Calculated properties

- formation of solid iridium from IrH(CO)4(g) and 2 O2(g) with release of 4 CO2(g) and 1/2 H2(g): ωB97M-V with measured sublimation enthalpies (remark: this method missed its lab check) ΔH_298K for the reaction -10.04 eV
- reaction 3 MoO2Cl2(g) + 4 CO(g) → Mo(s) + 2 MoOCl3(g) + 4 CO2(g): ωB97M(2) with measured sublimation enthalpies (remark: the same calculation in ωB97M-V missed its lab check) ΔH_298K for the reaction -1.79 eV
- the reaction Ru(dmbd)(CO)3(g) + 4 chd(g) → Ru(s) + 2/3 dmbd(g) + 14/3 C6H6(g) + 1/3 CH3CCH(g) + 3 H2O(g), chd: 1,3-cyclohexadiene, dmbd: 2,3-dimethylbutadiene: ωB97M-V with measured sublimation enthalpies (remark: this method missed its lab check) ΔH_298K for the reaction -2.71 eV
- the reaction 1/2 [RhCl3]2(g) + 3/2 H2(g) → Rh(s) + 3 HCl(g): ωB97M(2) with measured sublimation enthalpies (remark: the same calculation in ωB97M-V missed its lab check) ΔH_298K for the reaction -2.28 eV